[r²SCAN on r²SCAN+rVV10 geometries] hydroxylated monoclinic HfO2(-111), with 2.3 terminal OH and 2.3 bridging OH per nm², C atom (in C9H24HfN3; bonded to 2 H, N and C; one of 3 alike) of the adsorbed product of the step O-H* + Hf(NEtMe)4 → O-Hf(NEtMe)3* + HNEtMe, coverage 0.76 per nm² (remark: the product may have lower forms): Bader charge on C in the ground state = 0.34 e, Bader charge of C with the core hole (hole charge included) = -0.74 e, extra electrons in the adsorbate's Bader volumes with the core hole relative to the ground state (overestimate of charge transfer) = 0.15, initial-state ΔBE(C 1s) range across like atoms (max − min) = 0.19 eV
[r²SCAN on r²SCAN+rVV10 geometries] CH₃-terminated amorphous SiO₂ (4.1 Si-CH₃ nm⁻²), C atom (in C3H6O2; bonded to 2 H and 2 C) of reacted EtCOOH (turned into C4H9O2 (with CH3 from the slab, on Si)), θ = 0.69 nm⁻² (remark: one small patch, and a learned potential made the glass; other products may be lower): Bader charge on C in the ground state = 0.03 e, Bader charge of C with the core hole (hole charge included) = -1.06 e, extra electrons in the adsorbate's Bader volumes with the core hole relative to the ground state (overestimate of charge transfer) = 0.22
[r²SCAN on r²SCAN+rVV10 geometries] gaseous triethylarsine (AsEt3), C atom (bonded to 2 H, C and As; one of 3 alike), isolated-molecule calculation: Bader charge on C in the ground state = -0.25 e, Bader charge of C with the core hole (hole charge included) = -1.14 e
[r²SCAN on r²SCAN+rVV10 geometries] bare Ir(111), C atom (in C2H6ClSi; bonded to 3 H and Si; one of 2 alike) of reacted SiMe2Cl2 (split into C2H6ClSi (on Ir) and Cl (on Ir)), coverage 0.98 per nm² (remark: other products may be lower): Bader charge on C in the ground state = -0.76 e, Bader charge of C with the core hole (hole charge included) = -1.42 e, extra electrons in the adsorbate's Bader volumes with the core hole relative to the ground state (overestimate of charge transfer) = 0.64
[r²SCAN on r²SCAN+rVV10 geometries] OH-terminated m-ZrO₂(1̄11) (4.5 bridging OH nm⁻²), C atom (in C9H24HfN3; bonded to 2 H, N and C; one of 3 alike) of the adsorbed product of the step O-H* + Hf(NEtMe)4 → O-Hf(NEtMe)3* + HNEtMe, θ = 0.75 nm⁻² (remark: the product may have lower forms): Bader charge on C in the ground state = 0.40 e, Bader charge of C with the core hole (hole charge included) = -0.74 e, extra electrons in the adsorbate's Bader volumes with the core hole relative to the ground state (overestimate of charge transfer) = 0.16, initial-state ΔBE(C 1s) range across like atoms (max − min) = 0.48 eV
[r²SCAN on r²SCAN+rVV10 geometries] adsorbate-free W(110), C atom (in C2H5Al; bonded to 3 H and C) of reacted AlEt3 (split into C2H5Al (on W) and 2 × C2H5 (on W)), θ = 0.88 nm⁻² (remark: other products may be lower; the hole is probably overscreened in this small cell; a charge-transfer final state, so the main line may lie higher): Bader charge of C with the core hole (hole charge included) = -1.12 e, extra electrons in the adsorbate's Bader volumes with the core hole relative to the ground state (overestimate of charge transfer) = 0.80
[r²SCAN on r²SCAN+rVV10 geometries] adsorbate-free Mo(110), C atom (in C4H9S; bonded to 3 H and C) of reacted BuSH (split into C4H9S (on Mo) and H (on Mo)), θ = 0.89 nm⁻² (remark: other products may be lower; the hole is probably overscreened in this small cell): Bader charge of C with the core hole (hole charge included) = -1.10 e, extra electrons in the adsorbate's Bader volumes with the core hole relative to the ground state (overestimate of charge transfer) = 0.35
[r²SCAN on r²SCAN+rVV10 geometries] fully oxygen-covered TiN(111), with the O adatoms extending the N sublattice and a third of them carrying H, C atom (in C4H12N, which has no bond to the surface; bonded to 2 H and 2 C; one of 2 alike) of reacted BuNH2 (turned into C4H12N (with H from the slab, with no bond to the surface)), θ = 1.08 nm⁻² (remark: an idealized termination; other products may be lower): Bader charge on C in the ground state = 0.10 e, initial-state ΔBE(C 1s) range across like atoms (max − min) = 0.20 eV